## ordered Sc₀.₂₅Ga₀.₇₅N in Cm
r2SCAN results
net spin moment: 0.0 μB per atom

## hexagonal YGaO₃ in P6₃cm
HSE06 results
net spin moment: 0.0 μB per atom

## Li₂Fe(SO₄)₂ in P2₁/c
r2SCAN+U results
net spin moment: 0.0 μB per atom

## UPt₈ in I4/mmm
r2SCAN+rVV10 results
net spin moment: 0.0 μB per atom